First-principles data

Calculations on Sr₂Ge₃Al₅ in P4̄m2 with HISS (remark: doubtful) yield a density of states within about 0.2 eV of the Fermi level of 0.311 states/eV per atom.

With HSE06, we obtain for Ca₂AlN₄ in I4/mmm (on the lattice of Ca2AlO4) a density of states within about 0.2 eV of the Fermi level of 0.546 states/eV per atom.

With PBEsol, we obtain for TiMn₂Ga in Fm3̄m (+1.2% biaxial strain in the (001) plane) (remark: doubtful) a density of states within about 0.2 eV of the Fermi level of 0.554 states/eV per atom, a mean Fermi velocity of 1.893 10⁵ m/s, a spin polarisation near the Fermi level of -83.98 %, a largest spin moment on one atom of 1.781 μB, an energy relative to the unstrained cell of 2.827 meV/atom and a mean in-plane stress, positive in tension of 3.068 GPa.

With optB86b-vdW, we obtain for titanium disulfide (TiS₂) in P4₂/mnm a density of states within about 0.2 eV of the Fermi level of 0.132 states/eV per atom.